Computed values

crystal & space group & case & method & result & observed \\
\hline
monoclinic Fe3 Li2 Nb1 O8 & Cc, No. 9 & - & r2SCAN+U & maximum atomic magnetic moment μ$_{max}$ 3.96 μ_B; spontaneous magnetization 0.39 T; E(lowest non-FM order) − E(FM) -80 meV per magnetic atom & - \\
monoclinic Ag2 Ga1 Mn1 O4 & C2/m, No. 12 & - & r²SCAN & calculated volume deformation potential a$_V$ of the bandgap -0.35 eV; bandgap shift per unit pressure 2.5 meV per GPa; calculated direct-gap volume deformation potential a$_V$ -0.49 eV; magnetic moment increase Δμ/μ under 1% tensile volumetric strain 0.23 % & - \\
molybdomenite (PbSeO$_3$) & - & - & HSE06 & calculated E$_g$ 4.17 eV & band gap 3.17 eV \\
CsYb2I4Cl & I4/mcm & - & r2SCAN+rVV10 & density 5.91 g/cm^3; cohesive energy per atom 3.42 eV per atom & - \\
monoclinic F4 O2 Ra3 & C2/m, No. 12 & - & HSE06 & calculated E$_g$ 4.76 eV & - \\
tetragonal La1 Si1 Ti1 & I4/mmm, No. 139 & - & GGA-PBE & density 5.14 g/cm^3; E$_{hull}$ (compound itself excluded from the hull) 82 meV atom⁻¹; cohesive energy per atom 5.24 eV per atom; DOS(E$_F$) 1.01 per eV per atom & - \\
tetragonal As2 Mn2 Sr1 & I4/mmm, No. 139 & - & r²SCAN & calculated minimum direct band gap 0.92 eV & - \\
NbMnBe & P-62m & - & PBEsol+DMFT at 600 K with a fixed double counting, paramagnetic & energy gap from paramagnetic DMFT 0.0 eV; DMFT mass renormalization 2.0; DMFT-calculated electronic heat capacity coefficient per f.u. 23.0 mJ/(mol K²); largest DMFT instantaneous on-site magnetic moment (z component) 2.30 μ_B; largest long-lived local moment along one axis in paramagnetic DMFT 1.2 μ_B & - \\
C15 ScAl2 & Fd-3m & - & GGA-PBE & elastic shear modulus 69 GPa; E-modulus 165 GPa & - \\
CsCo2H4 & F-43m & - & r²SCAN & calculated E$_g$ 0.51 eV & - \\
trigonal Re2 V1 & P$\bar{3}$m1, No. 164 & spin polarisation off & r²SCAN & density 16.53 g/cm^3; cohesive energy per atom 6.82 eV per atom; DOS(E$_F$) 0.859 per eV per atom & - \\
Ra2SiO4 & P-3m1 & - & r²SCAN & cell volume per atom 18.3 Å³ per atom & - \\